Compound, Case, Method, Remark, In 3d core-level shift (CLS) from the mean In binding energy in the pristine film [eV]
amorphous InGaZnO4, "In atom (with a share of the trapped electrons; neighbours O at 2.11, 2.12, 2.26 and 2.41 Å; nearest metal Ga at 2.64 Å; 4.52 Å from the defect) at interstitial H (charge -1; as a hydroxyl; nearest metals Ga at 2.4 Å, Zn at 2.6 Å, In at 2.8 Å, Ga at 3.1 Å and Zn at 3.3 Å)", LAK ΔSCF on r2SCAN geometries, "not checked against measurements; a learned potential made the glass; metals trap two of the electrons, and in HSE06 such forms are almost never as stable as charge +1; includes a lasting rearrangement of the glass; without the cell's charged background, about 0.2 eV higher per unit of positive charge", -0.32